Relaxed structures from a DFT study of WF6 adsorbed on bare β-Si3N4(10-10)

They can include metastable forms and reference structures, such as a clean host or a free molecule. Learned potentials proposed many of the starting structures, and made any amorphous part.

A slab (F6H12N48Si36W), relaxed in r2SCAN+rVV10 with the first 48 atoms held:
103
Lattice="11.5584 0 0 -1.5723 11.451 0 0 0 27" pbc="T T F"
H 10.957 0.417 5
H 8.768 2.325 5
H 6.58 4.234 5
H 4.391 6.143 5
H 2.203 8.051 5
H 0.014 9.96 5
H 4.838 0.961 6.159
H 2.649 2.869 6.159
H 0.461 4.778 6.159
H 9.831 6.686 6.159
H 7.642 8.595 6.159
H 5.454 10.504 6.159
Si 10.872 0.317 6.477
Si 8.683 2.225 6.477
Si 6.495 4.134 6.477
Si 4.306 6.042 6.477
Si 2.118 7.951 6.477
Si -0.071 9.859 6.477
N 5.232 0.477 6.955
N 9.247 0.663 6.975
N 3.044 2.386 6.955
N 7.058 2.571 6.975
N 0.855 4.294 6.955
N 4.87 4.48 6.975
N 10.225 6.203 6.955
N 2.681 6.388 6.975
N 8.037 8.111 6.955
N 0.493 8.297 6.975
N 5.848 10.02 6.955
N 9.863 10.205 6.975
N 0.355 1.511 7.179
N 9.725 3.42 7.179
N 7.536 5.328 7.179
N 5.348 7.237 7.179
N 3.159 9.145 7.179
N 0.971 11.054 7.179
Si 1.998 1.187 7.629
Si -0.191 3.095 7.629
Si 9.18 5.003 7.629
Si 6.991 6.912 7.629
Si 4.803 8.82 7.629
Si 2.614 10.729 7.629
Si 6.138 1.516 7.997
Si 3.95 3.425 7.997
Si 1.761 5.333 7.997
Si -0.427 7.242 7.997
Si 8.943 9.15 7.997
Si 6.754 11.059 7.997
N 7.254 0.598 8.914
N 5.08 2.52 8.931
N 2.874 4.407 8.915
N 0.701 6.337 8.912
N 10.092 8.268 8.93
N 7.878 10.146 8.913
N 2.121 1.298 9.368
N 9.307 5.143 9.354
N 7.14 7.035 9.354
N 2.734 10.845 9.368
N -0.23 3.031 9.457
N 4.766 8.753 9.458
Si 3.389 0.549 10.326
Si 1.228 2.433 10.378
Si 10.483 4.387 10.384
Si 8.299 6.178 10.354
Si 6.226 8.099 10.383
Si 3.975 10.117 10.379
Si 7.378 0.742 10.662
Si 5.181 2.626 10.695
Si 3.014 4.545 10.664
Si 0.823 6.415 10.653
Si 10.115 8.283 10.678
Si 7.954 10.273 10.655
Si 10.213 1.792 10.849
Si 3.685 7.486 10.847
N 9.125 0.522 10.913
N 2.563 6.245 10.912
N 6.875 2.355 11.081
N 4.683 4.266 11.08
N 0.284 8.056 11.066
N 9.656 9.963 11.065
Si -0.834 11.185 11.248
N 0.211 1.293 11.328
N 9.533 3.24 11.329
N 5.213 7.008 11.326
N 2.979 8.958 11.33
Si 1.362 9.27 11.251
N 0.794 10.834 11.321
N 4.201 1.486 11.382
N 1.994 3.467 11.373
N 7.338 5.085 11.395
N -0.126 5.29 11.366
N 9.152 7.163 11.374
N 6.987 9.164 11.368
N 4.894 11.022 11.371
Si 7.91 3.517 11.7
Si 5.706 5.438 11.698
F 7.882 3.338 13.38
F 5.535 5.384 13.379
F 5.438 2.908 14.154
F 7.735 5.539 14.783
W 6.542 4.17 14.861
F 7.423 3.099 16.084
F 5.367 4.901 16.088

A slab (F6H12N48Si36W), relaxed in r2SCAN+rVV10 with the first 48 atoms held:
103
Lattice="11.5584 0 0 -1.5723 11.451 0 0 0 27" pbc="T T F"
H 10.957 0.417 5
H 8.768 2.325 5
H 6.58 4.234 5
H 4.391 6.143 5
H 2.203 8.051 5
H 0.014 9.96 5
H 4.838 0.961 6.159
H 2.649 2.869 6.159
H 0.461 4.778 6.159
H 9.831 6.686 6.159
H 7.642 8.595 6.159
H 5.454 10.504 6.159
Si 10.872 0.317 6.477
Si 8.683 2.225 6.477
Si 6.495 4.134 6.477
Si 4.306 6.042 6.477
Si 2.118 7.951 6.477
Si -0.071 9.859 6.477
N 5.232 0.477 6.955
N 9.247 0.663 6.975
N 3.044 2.386 6.955
N 7.058 2.571 6.975
N 0.855 4.294 6.955
N 4.87 4.48 6.975
N 10.225 6.203 6.955
N 2.681 6.388 6.975
N 8.037 8.111 6.955
N 0.493 8.297 6.975
N 5.848 10.02 6.955
N 9.863 10.205 6.975
N 0.355 1.511 7.179
N 9.725 3.42 7.179
N 7.536 5.328 7.179
N 5.348 7.237 7.179
N 3.159 9.145 7.179
N 0.971 11.054 7.179
Si 1.998 1.187 7.629
Si -0.191 3.095 7.629
Si 9.18 5.003 7.629
Si 6.991 6.912 7.629
Si 4.803 8.82 7.629
Si 2.614 10.729 7.629
Si 6.138 1.516 7.997
Si 3.95 3.425 7.997
Si 1.761 5.333 7.997
Si -0.427 7.242 7.997
Si 8.943 9.15 7.997
Si 6.754 11.059 7.997
N 7.257 0.599 8.939
N 5.069 2.507 8.939
N 2.894 4.431 8.936
N 0.713 6.349 8.936
N 10.073 8.247 8.937
N 7.873 10.142 8.938
N 2.058 1.24 9.38
N -0.093 3.195 9.357
N 9.293 5.091 9.357
N 7.062 6.958 9.379
N 4.885 8.887 9.373
N 2.693 10.797 9.373
Si 3.344 0.508 10.33
Si 1.103 2.399 10.333
Si 10.46 4.238 10.349
Si 8.338 6.17 10.332
Si 6.16 8.133 10.33
Si 3.974 10.056 10.326
Si 7.334 0.678 10.706
Si 5.15 2.544 10.699
Si 2.924 4.44 10.687
Si 0.712 6.337 10.685
Si 10.089 8.271 10.688
Si 7.909 10.219 10.699
N 9.018 0.396 11.119
N 6.827 2.305 11.119
N 4.636 4.208 11.077
N 2.432 6.102 11.091
N 0.246 8.008 11.091
N 9.628 9.934 11.077
Si 5.73 5.422 11.151
Si 3.511 7.323 11.191
Si 1.321 9.232 11.191
Si -0.863 11.172 11.151
N 0.125 1.254 11.3
N 7.328 5.051 11.298
N 5.13 6.975 11.294
N 2.946 8.884 11.3
N 0.757 10.788 11.294
N 4.148 1.446 11.393
N 9.492 3.137 11.377
N 1.954 3.33 11.385
N -0.25 5.217 11.378
N 9.138 7.144 11.386
N 6.974 9.063 11.393
N 4.782 10.989 11.385
Si 10.057 1.571 11.688
Si 7.863 3.484 11.688
F 10.092 1.411 13.367
F 7.705 3.495 13.368
F 7.648 1.021 14.187
F 9.957 3.665 14.701
W 8.765 2.3 14.844
F 9.686 1.256 16.066
F 7.606 3.072 16.066

A slab (F6H12N48Si36W), relaxed in r2SCAN+rVV10 with the first 48 atoms held:
103
Lattice="11.5584 0 0 -1.5723 11.451 0 0 0 27" pbc="T T F"
H 10.957 0.417 5
H 8.768 2.325 5
H 6.58 4.234 5
H 4.391 6.143 5
H 2.203 8.051 5
H 0.014 9.96 5
H 4.838 0.961 6.159
H 2.649 2.869 6.159
H 0.461 4.778 6.159
H 9.831 6.686 6.159
H 7.642 8.595 6.159
H 5.454 10.504 6.159
Si 10.872 0.317 6.477
Si 8.683 2.225 6.477
Si 6.495 4.134 6.477
Si 4.306 6.042 6.477
Si 2.118 7.951 6.477
Si -0.071 9.859 6.477
N 5.232 0.477 6.955
N 9.247 0.663 6.975
N 3.044 2.386 6.955
N 7.058 2.571 6.975
N 0.855 4.294 6.955
N 4.87 4.48 6.975
N 10.225 6.203 6.955
N 2.681 6.388 6.975
N 8.037 8.111 6.955
N 0.493 8.297 6.975
N 5.848 10.02 6.955
N 9.863 10.205 6.975
N 0.355 1.511 7.179
N 9.725 3.42 7.179
N 7.536 5.328 7.179
N 5.348 7.237 7.179
N 3.159 9.145 7.179
N 0.971 11.054 7.179
Si 1.998 1.187 7.629
Si -0.191 3.095 7.629
Si 9.18 5.003 7.629
Si 6.991 6.912 7.629
Si 4.803 8.82 7.629
Si 2.614 10.729 7.629
Si 6.138 1.516 7.997
Si 3.95 3.425 7.997
Si 1.761 5.333 7.997
Si -0.427 7.242 7.997
Si 8.943 9.15 7.997
Si 6.754 11.059 7.997
N 7.268 0.614 8.936
N 5.068 2.508 8.939
N 2.88 4.416 8.939
N 0.692 6.324 8.939
N 10.075 8.248 8.936
N 7.895 10.167 8.936
N 2.08 1.253 9.373
N -0.112 3.162 9.374
N 9.239 5.056 9.38
N 7.088 7.012 9.357
N 4.916 8.908 9.357
N 2.684 10.774 9.38
Si 3.355 0.5 10.33
Si 1.169 2.422 10.326
Si 10.525 4.325 10.331
Si 8.284 6.216 10.333
Si 6.083 8.055 10.349
Si 3.961 9.987 10.333
Si 7.285 0.637 10.688
Si 5.104 2.586 10.699
Si 2.958 4.495 10.705
Si 0.774 6.362 10.699
Si 10.106 8.258 10.687
Si 7.893 10.155 10.684
N 9 0.374 11.091
N 6.824 2.3 11.077
N 4.641 4.213 11.118
N 2.451 6.123 11.118
N 0.259 8.025 11.076
Si 1.354 9.24 11.15
N 9.614 9.919 11.091
Si 10.076 1.599 11.19
Si 7.891 3.539 11.152
Si -0.866 11.14 11.192
N 0.141 1.25 11.301
N 9.511 3.155 11.296
N 7.307 5.071 11.3
N 2.952 8.868 11.299
N 0.754 10.792 11.295
N 4.169 1.43 11.393
N 1.978 3.355 11.384
N -0.228 5.264 11.393
N 5.115 6.954 11.378
N 9.136 7.147 11.385
N 6.932 9.034 11.378
N 4.761 10.961 11.386
Si 5.68 5.389 11.688
Si 3.486 7.301 11.688
F 5.715 5.227 13.368
F 3.327 7.311 13.368
F 3.263 4.829 14.166
F 5.568 7.469 14.721
W 4.375 6.103 14.842
F 5.286 5.046 16.061
F 3.206 6.863 16.062

A slab (F6H12N48Si36W), relaxed in r2SCAN+rVV10 with the first 48 atoms held:
103
Lattice="11.5584 0 0 -1.5723 11.451 0 0 0 27" pbc="T T F"
H 10.957 0.417 5
H 8.768 2.325 5
H 6.58 4.234 5
H 4.391 6.143 5
H 2.203 8.051 5
H 0.014 9.96 5
H 4.838 0.961 6.159
H 2.649 2.869 6.159
H 0.461 4.778 6.159
H 9.831 6.686 6.159
H 7.642 8.595 6.159
H 5.454 10.504 6.159
Si 10.872 0.317 6.477
Si 8.683 2.225 6.477
Si 6.495 4.134 6.477
Si 4.306 6.042 6.477
Si 2.118 7.951 6.477
Si -0.071 9.859 6.477
N 5.232 0.477 6.955
N 9.247 0.663 6.975
N 3.044 2.386 6.955
N 7.058 2.571 6.975
N 0.855 4.294 6.955
N 4.87 4.48 6.975
N 10.225 6.203 6.955
N 2.681 6.388 6.975
N 8.037 8.111 6.955
N 0.493 8.297 6.975
N 5.848 10.02 6.955
N 9.863 10.205 6.975
N 0.355 1.511 7.179
N 9.725 3.42 7.179
N 7.536 5.328 7.179
N 5.348 7.237 7.179
N 3.159 9.145 7.179
N 0.971 11.054 7.179
Si 1.998 1.187 7.629
Si -0.191 3.095 7.629
Si 9.18 5.003 7.629
Si 6.991 6.912 7.629
Si 4.803 8.82 7.629
Si 2.614 10.729 7.629
Si 6.138 1.516 7.997
Si 3.95 3.425 7.997
Si 1.761 5.333 7.997
Si -0.427 7.242 7.997
Si 8.943 9.15 7.997
Si 6.754 11.059 7.997
N 7.264 0.607 8.903
N 5.079 2.519 8.916
N 2.882 4.418 8.903
N 0.699 6.337 8.905
N 10.052 8.222 8.948
N 7.88 10.145 8.905
N 2.115 1.298 9.376
N 9.285 5.131 9.366
N 7.129 7.011 9.366
N 2.735 10.84 9.375
N -0.221 3.063 9.461
N 4.797 8.767 9.462
Si 3.43 0.596 10.335
Si 8.228 6.097 10.297
Si 1.253 2.476 10.389
Si 10.493 4.385 10.411
Si 6.221 8.109 10.409
Si 4.014 10.147 10.389
Si 0.836 6.432 10.642
Si 10.194 8.377 10.649
Si 7.969 10.289 10.644
Si 7.39 0.777 10.654
Si 5.209 2.658 10.686
Si 3.048 4.561 10.655
N 9.145 0.533 10.905
Si 10.224 1.808 10.893
N 2.57 6.267 10.903
Si 3.699 7.498 10.89
N 6.921 2.426 11.016
N 4.745 4.321 11.014
N 0.32 8.106 11.026
N 9.701 10.008 11.025
Si 1.408 9.324 11.235
Si -0.785 11.24 11.231
N 0.23 1.33 11.35
N -0.246 5.443 11.346
N 3.012 8.982 11.35
N 7.156 9.066 11.345
N 0.829 10.874 11.348
N 4.97 11.02 11.35
N 4.239 1.528 11.369
N 9.549 3.257 11.373
N 1.983 3.542 11.354
N 5.226 7.025 11.371
N 9.157 7.169 11.369
N 7.436 5.198 11.615
Si 7.921 3.49 11.863
Si 5.676 5.446 11.861
W 8.835 6.81 13.22
F 10.049 8.218 13.321
F 7.759 3.246 13.415
F 5.461 5.245 13.413
F 9.49 5.145 13.509
F 7.095 7.221 13.512
F 9.045 7.043 15.065

A slab (F6H12N48Si36W, net moment 2 μB), relaxed in r2SCAN+rVV10 with the first 48 atoms held:
103
Lattice="11.5584 0 0 -1.5723 11.451 0 0 0 27" pbc="T T F"
H 10.957 0.417 5
H 8.768 2.325 5
H 6.58 4.234 5
H 4.391 6.143 5
H 2.203 8.051 5
H 0.014 9.96 5
H 4.838 0.961 6.159
H 2.649 2.869 6.159
H 0.461 4.778 6.159
H 9.831 6.686 6.159
H 7.642 8.595 6.159
H 5.454 10.504 6.159
Si 10.872 0.317 6.477
Si 8.683 2.225 6.477
Si 6.495 4.134 6.477
Si 4.306 6.042 6.477
Si 2.118 7.951 6.477
Si -0.071 9.859 6.477
N 5.232 0.477 6.955
N 9.247 0.663 6.975
N 3.044 2.386 6.955
N 7.058 2.571 6.975
N 0.855 4.294 6.955
N 4.87 4.48 6.975
N 10.225 6.203 6.955
N 2.681 6.388 6.975
N 8.037 8.111 6.955
N 0.493 8.297 6.975
N 5.848 10.02 6.955
N 9.863 10.205 6.975
N 0.355 1.511 7.179
N 9.725 3.42 7.179
N 7.536 5.328 7.179
N 5.348 7.237 7.179
N 3.159 9.145 7.179
N 0.971 11.054 7.179
Si 1.998 1.187 7.629
Si -0.191 3.095 7.629
Si 9.18 5.003 7.629
Si 6.991 6.912 7.629
Si 4.803 8.82 7.629
Si 2.614 10.729 7.629
Si 6.138 1.516 7.997
Si 3.95 3.425 7.997
Si 1.761 5.333 7.997
Si -0.427 7.242 7.997
Si 8.943 9.15 7.997
Si 6.754 11.059 7.997
N 7.258 0.601 8.938
N 5.069 2.507 8.937
N 2.893 4.43 8.934
N 0.713 6.349 8.935
N 10.072 8.247 8.935
N 7.873 10.143 8.937
N 2.051 1.234 9.384
N -0.09 3.198 9.356
N 9.295 5.095 9.356
N 7.056 6.95 9.384
N 4.886 8.888 9.374
N 2.693 10.798 9.375
Si 3.349 0.514 10.335
Si 1.107 2.408 10.337
Si 10.467 4.247 10.344
Si 8.346 6.175 10.336
Si 6.164 8.14 10.335
Si 3.978 10.061 10.329
Si 7.333 0.676 10.705
Si 5.15 2.55 10.697
Si 2.929 4.447 10.685
Si 0.717 6.344 10.683
Si 10.096 8.276 10.686
Si 7.914 10.219 10.697
N 9.021 0.398 11.115
N 6.829 2.309 11.115
N 4.644 4.218 11.065
Si 5.739 5.434 11.13
N 2.438 6.11 11.085
N 0.253 8.015 11.085
N 9.637 9.943 11.066
Si -0.854 11.182 11.132
Si 3.518 7.33 11.188
Si 1.328 9.24 11.187
N 0.13 1.262 11.309
N 7.336 5.057 11.308
N 5.136 6.982 11.301
N 2.951 8.89 11.304
N 0.763 10.794 11.301
N 4.142 1.463 11.393
N 9.496 3.142 11.365
N 1.953 3.345 11.386
N -0.243 5.222 11.378
N 9.154 7.143 11.386
N 6.99 9.06 11.392
N 4.784 10.993 11.386
Si 10.059 1.577 11.669
Si 7.869 3.487 11.669
F 10.062 1.445 13.368
F 7.742 3.469 13.368
F 7.65 1.021 14.179
F 9.957 3.667 14.715
W 8.763 2.298 14.857
F 9.658 1.267 16.097
F 7.619 3.045 16.096

A slab (F6H12N48Si36W, net moment 2 μB), relaxed in r2SCAN+rVV10 with the first 48 atoms held:
103
Lattice="11.5584 0 0 -1.5723 11.451 0 0 0 27" pbc="T T F"
H 10.957 0.417 5
H 8.768 2.325 5
H 6.58 4.234 5
H 4.391 6.143 5
H 2.203 8.051 5
H 0.014 9.96 5
H 4.838 0.961 6.159
H 2.649 2.869 6.159
H 0.461 4.778 6.159
H 9.831 6.686 6.159
H 7.642 8.595 6.159
H 5.454 10.504 6.159
Si 10.872 0.317 6.477
Si 8.683 2.225 6.477
Si 6.495 4.134 6.477
Si 4.306 6.042 6.477
Si 2.118 7.951 6.477
Si -0.071 9.859 6.477
N 5.232 0.477 6.955
N 9.247 0.663 6.975
N 3.044 2.386 6.955
N 7.058 2.571 6.975
N 0.855 4.294 6.955
N 4.87 4.48 6.975
N 10.225 6.203 6.955
N 2.681 6.388 6.975
N 8.037 8.111 6.955
N 0.493 8.297 6.975
N 5.848 10.02 6.955
N 9.863 10.205 6.975
N 0.355 1.511 7.179
N 9.725 3.42 7.179
N 7.536 5.328 7.179
N 5.348 7.237 7.179
N 3.159 9.145 7.179
N 0.971 11.054 7.179
Si 1.998 1.187 7.629
Si -0.191 3.095 7.629
Si 9.18 5.003 7.629
Si 6.991 6.912 7.629
Si 4.803 8.82 7.629
Si 2.614 10.729 7.629
Si 6.138 1.516 7.997
Si 3.95 3.425 7.997
Si 1.761 5.333 7.997
Si -0.427 7.242 7.997
Si 8.943 9.15 7.997
Si 6.754 11.059 7.997
N 7.254 0.599 8.913
N 5.08 2.521 8.931
N 2.875 4.407 8.914
N 0.701 6.336 8.911
N 10.092 8.268 8.929
N 7.877 10.145 8.912
N 2.121 1.299 9.369
N 9.31 5.144 9.354
N 7.141 7.038 9.353
N 2.734 10.845 9.369
N -0.235 3.028 9.461
N 4.764 8.749 9.462
Si 3.392 0.553 10.328
Si 1.233 2.436 10.382
Si 10.486 4.393 10.388
Si 8.306 6.187 10.35
Si 6.233 8.104 10.387
Si 3.978 10.122 10.383
Si 7.381 0.74 10.661
Si 5.177 2.622 10.694
Si 3.012 4.548 10.662
Si 0.826 6.418 10.652
Si 10.118 8.286 10.678
Si 7.957 10.275 10.654
Si 10.22 1.798 10.838
Si 3.691 7.494 10.835
N 9.13 0.527 10.906
N 2.568 6.251 10.905
N 6.876 2.355 11.08
N 4.683 4.267 11.079
N 0.288 8.061 11.062
N 9.661 9.967 11.061
Si 1.367 9.274 11.246
Si -0.83 11.189 11.245
N 0.213 1.296 11.332
N 9.536 3.243 11.334
N 5.215 7.011 11.332
N 2.983 8.961 11.332
N 0.796 10.837 11.323
N 4.2 1.488 11.384
N 1.992 3.476 11.374
N 7.342 5.089 11.383
N -0.127 5.3 11.367
N 9.158 7.165 11.375
N 6.997 9.164 11.37
N 4.902 11.022 11.371
Si 7.911 3.521 11.677
Si 5.71 5.441 11.676
F 7.859 3.364 13.378
F 5.565 5.365 13.377
F 5.443 2.91 14.151
F 7.741 5.545 14.781
W 6.546 4.175 14.855
F 7.416 3.121 16.09
F 5.384 4.897 16.089

A slab (H12N48Si36), relaxed in r2SCAN+rVV10 with the first 48 atoms held:
96
Lattice="11.5584 0 0 -1.5723 11.451 0 0 0 23" pbc="T T F"
H 10.957 0.417 5
H 8.768 2.325 5
H 6.58 4.234 5
H 4.391 6.143 5
H 2.203 8.051 5
H 0.014 9.96 5
H 4.838 0.961 6.159
H 2.649 2.869 6.159
H 0.461 4.778 6.159
H 9.831 6.686 6.159
H 7.642 8.595 6.159
H 5.454 10.504 6.159
Si 10.872 0.317 6.477
Si 8.683 2.225 6.477
Si 6.495 4.134 6.477
Si 4.306 6.042 6.477
Si 2.118 7.951 6.477
Si -0.071 9.859 6.477
N 5.232 0.477 6.955
N 9.247 0.663 6.975
N 3.044 2.386 6.955
N 7.058 2.571 6.975
N 0.855 4.294 6.955
N 4.87 4.48 6.975
N 10.225 6.203 6.955
N 2.681 6.388 6.975
N 8.037 8.111 6.955
N 0.493 8.297 6.975
N 5.848 10.02 6.955
N 9.863 10.205 6.975
N 0.355 1.511 7.179
N 9.725 3.42 7.179
N 7.536 5.328 7.179
N 5.348 7.237 7.179
N 3.159 9.145 7.179
N 0.971 11.054 7.179
Si 1.998 1.187 7.629
Si -0.191 3.095 7.629
Si 9.18 5.003 7.629
Si 6.991 6.912 7.629
Si 4.803 8.82 7.629
Si 2.614 10.729 7.629
Si 6.138 1.516 7.997
Si 3.95 3.425 7.997
Si 1.761 5.333 7.997
Si -0.427 7.242 7.997
Si 8.943 9.15 7.997
Si 6.754 11.059 7.997
N 7.261 0.606 8.904
N 5.088 2.53 8.925
N 2.881 4.414 8.905
N 0.696 6.332 8.904
N 10.081 8.255 8.926
N 7.874 10.14 8.905
N 2.125 1.299 9.369
N 9.299 5.122 9.37
N 7.118 7.024 9.369
N 2.734 10.848 9.37
N -0.235 3.022 9.472
N 4.758 8.748 9.472
Si 3.401 0.563 10.341
Si 8.394 6.288 10.341
Si 1.268 2.449 10.403
Si 10.552 4.433 10.403
Si 6.262 8.175 10.403
Si 3.986 10.158 10.403
Si 7.401 0.714 10.651
Si 5.149 2.589 10.684
Si 2.984 4.563 10.653
Si 0.835 6.439 10.651
Si 10.142 8.314 10.685
Si 7.977 10.289 10.653
Si 10.264 1.812 10.811
Si 3.698 7.538 10.811
N 9.157 0.555 10.868
N 2.592 6.281 10.868
N 6.883 2.367 11.032
N 4.695 4.275 11.031
N 0.317 8.092 11.033
N 9.688 10 11.031
Si 7.954 3.575 11.255
N 7.379 5.131 11.346
Si 5.758 5.49 11.253
Si 1.389 9.3 11.255
N 0.814 10.857 11.346
Si -0.807 11.215 11.253
N 0.236 1.321 11.353
N 4.203 1.487 11.394
N 9.569 3.261 11.355
N 2.03 3.476 11.376
N -0.093 5.331 11.373
N 5.229 7.046 11.353
N 9.196 7.212 11.394
N 3.003 8.986 11.355
N 7.024 9.202 11.376
N 4.9 11.056 11.372

A slab (H12N48Si36), relaxed in r2SCAN+rVV10 with the first 48 atoms held:
96
Lattice="11.5584 0 0 -1.5723 11.451 0 0 0 23" pbc="T T F"
H 10.957 0.417 5
H 8.768 2.325 5
H 6.58 4.234 5
H 4.391 6.143 5
H 2.203 8.051 5
H 0.014 9.96 5
H 4.838 0.961 6.159
H 2.649 2.869 6.159
H 0.461 4.778 6.159
H 9.831 6.686 6.159
H 7.642 8.595 6.159
H 5.454 10.504 6.159
Si 10.872 0.317 6.477
Si 8.683 2.225 6.477
Si 6.495 4.134 6.477
Si 4.306 6.042 6.477
Si 2.118 7.951 6.477
Si -0.071 9.859 6.477
N 5.232 0.477 6.955
N 9.247 0.663 6.975
N 3.044 2.386 6.955
N 7.058 2.571 6.975
N 0.855 4.294 6.955
N 4.87 4.48 6.975
N 10.225 6.203 6.955
N 2.681 6.388 6.975
N 8.037 8.111 6.955
N 0.493 8.297 6.975
N 5.848 10.02 6.955
N 9.863 10.205 6.975
N 0.355 1.511 7.179
N 9.725 3.42 7.179
N 7.536 5.328 7.179
N 5.348 7.237 7.179
N 3.159 9.145 7.179
N 0.971 11.054 7.179
Si 1.998 1.187 7.629
Si -0.191 3.095 7.629
Si 9.18 5.003 7.629
Si 6.991 6.912 7.629
Si 4.803 8.82 7.629
Si 2.614 10.729 7.629
Si 6.138 1.516 7.997
Si 3.95 3.425 7.997
Si 1.761 5.333 7.997
Si -0.427 7.242 7.997
Si 8.943 9.15 7.997
Si 6.754 11.059 7.997
N 7.267 0.611 8.927
N 5.077 2.518 8.925
N 2.888 4.426 8.925
N 0.702 6.337 8.927
N 10.07 8.243 8.926
N 7.881 10.151 8.925
N 2.066 1.239 9.388
N -0.113 3.159 9.382
N 9.26 5.069 9.381
N 7.058 6.964 9.388
N 4.88 8.885 9.382
N 2.694 10.795 9.381
Si 3.998 10.085 10.35
Si 3.386 0.54 10.353
Si 1.192 2.453 10.354
Si 10.563 4.359 10.35
Si 8.378 6.265 10.353
Si 6.185 8.179 10.354
Si 7.32 0.66 10.685
Si 5.132 2.572 10.683
Si 2.946 4.479 10.682
Si 0.754 6.385 10.685
Si 10.125 8.297 10.683
Si 7.939 10.204 10.682
N 9.049 0.432 11.039
N 6.859 2.34 11.043
N 4.677 4.255 11.029
N 2.483 6.158 11.04
N 0.294 8.065 11.043
N 9.67 9.981 11.029
Si 5.753 5.478 11.146
Si -0.812 11.202 11.146
Si 10.123 1.652 11.176
Si 7.933 3.559 11.183
Si 3.557 7.377 11.177
Si 1.368 9.284 11.182
N 0.178 1.295 11.343
N 9.547 3.2 11.342
N 7.362 5.109 11.343
N 5.17 7.021 11.343
N 2.982 8.926 11.341
N 0.797 10.834 11.342
N 4.188 1.475 11.392
N 2.004 3.38 11.391
N -0.189 5.286 11.392
N 9.181 7.2 11.391
N 6.998 9.105 11.391
N 4.804 11.012 11.392
